Computed values

Crystal, System, Method, Remark, Result
aqueous cleavage of the Si-O bond of Si(OH)3-OSO2OH (a cluster model of SiO2 in sulfuric acid) by H2PO4⁻, "1 M etchant, 3 more waters treated explicitly, associative channel", r2SCAN-D4/SMD//B3LYP-D4, this method missed its lab check, ΔG_RC relative to isolated reactants (T = 25 °C) -71.1 kJ mol⁻¹; Gibbs free energy of the first transition state (Si-O bond formation) relative to the separated reactants at 25 °C -41.2 kJ mol⁻¹; Gibbs energy of the addition intermediate at 25 °C measured from the isolated reactants -60.2 kJ mol⁻¹; ΔG‡(TS2) with respect to the separated reactants for Si–O bond scission at 25 °C -47.1 kJ mol⁻¹; Gibbs free energy of the product complex relative to the separated reactants at 25 °C -96.8 kJ mol⁻¹
"O vacancy near the SiO₂/Si₀.₅Ge₀.₅(001) interface, with Si₀.₅Ge₀.₅ strained to Si", "2.0 Å into the amorphous SiO2 from interface 1, total charge 0, reaction: Si-Si + HF → Si-F + H-Si", DFT (r2SCAN), one path at one site in one model; an end point may not be fully relaxed; the path dips below its end; the products have a lower arrangement; not checked against measurements, energy of the final state with respect to the neutral site plus free HF -0.83 eV